{"formula": "amorphous GaZnO_x (Ga/Zn = 1/2)", "case": "O atom (bonded to 1 Ga and 3 Zn; 3.05 Å from the defect) at an O vacancy holding one H (charge -1; as H on metal; the missing O was bonded to 1 Ga and 3 Zn; nearest metals Ga at 1.8 Å, Zn at 2.1 Å, Zn at 2.2 Å, Zn at 2.8 Å and Zn at 3.2 Å)", "xc": "LAK on r²SCAN geometries", "remark": "such values missed their lab check; a learned potential made the glass; metals trap two of the electrons, and in HSE06 such forms are almost never as stable as charge +1", "¹⁷O C_Q [MHz]": -2.92}
{"formula": "amorphous In-Ga-Zn oxide (In:Ga:Zn = 2:3:1)", "case": "O atom (bonded to 1 In and 2 Ga; 2.16 Å from the defect) at interstitial H (charge -1; as a hydroxyl; nearest metals Ga at 2.6 Å, Ga at 2.6 Å, Ga at 2.8 Å, Ga at 3.4 Å and Zn at 3.4 Å)", "xc": "r2SCAN", "remark": "such values missed their lab check; a learned potential made the glass; it may ionize in a larger cell; metals trap two of the electrons, and in HSE06 such forms are almost never as stable as charge +1", "¹⁷O C_Q [MHz]": 3.89, "asymmetry parameter η of the electric field gradient tensor": 0.59}